Simulation summary

## gas-phase dissociative electron attachment e⁻ + BMe2(OH) → BMe2⁻ + OH
CCSD(T)//ωB97X-D3(BJ) results
remark: not checked against measurements
thermochemical threshold at 0 K: 6.23 eV

## electron-induced gas-phase heterolysis of V(SiH3)3 to V(SiH3)2⁺ and SiH3⁻ with rearrangement of the cation
ωB97M-V//ωB97X-D3(BJ) results
remark: not checked against measurements
thermochemical threshold at 0 K: 5.98 eV

## the gas-phase dissociative ionization e⁻ + AlF3(C2H4) → AlF3 + C2H4⁺ + 2 e⁻
ωB97M-V//ωB97X-D3(BJ) results
remark: not checked against measurements
thermochemical threshold at 0 K: 10.95 eV

## the gas-phase dissociative electron attachment e⁻ + TiFCl3 → TiCl3⁻ + F
ωB97M-V//ωB97X-D3(BJ) results
remark: not checked against measurements; unsure, as CCSD(T) disagrees
thermochemical threshold at 0 K: 3.08 eV

## the gas-phase ion-pair formation e⁻ + c-C5F8 → C5F7⁺ (SMILES F[C]1C(F)=C(F)C(F)(F)C1(F)F) + F⁻ + e⁻, parent molecule: octafluorocyclopentene
r2SCAN-D4//ωB97X-D3(BJ) results
remark: not checked against measurements
thermochemical threshold at 0 K: 9.65 eV

## gas-phase dissociative electron attachment e⁻ + SiMe(NH2) → Si(NH2) + CH3⁻
PBE0-D3(BJ)//ωB97X-D3(BJ) results
remark: not checked against measurements
thermochemical threshold at 0 K: 3.09 eV

## reaction SO2Cl2(g) + e⁻ → SOCl2⁺(g) + O(g) + 2e⁻
r2SCAN-D4//ωB97X-D3(BJ) results
remark: not checked against measurements
thermochemical threshold at 0 K: 14.63 eV

## gas-phase dissociative electron attachment e⁻ + InH2(OiPr) → InH(OiPr)⁻ + H
r2SCAN-D4//ωB97X-D3(BJ) results
remark: not checked against measurements
thermochemical threshold at 0 K: 1.01 eV